Computed values

SnTiLi4O6 (space group C2/m) | r²SCAN+D3(BJ)-ATM (remark: doubtful: the cell and its end members may not have kept one structure) | formation energy referenced to the Cmmm phases of Li2SnO3 and Li2TiO3: 23.41 meV atom⁻¹